First-principles data

formula & symmetry & system & method & volume change [%] \\
\hline
B3PAsSb & P3m1 & pressurized to 4 GPa & r²SCAN & -2.808 \\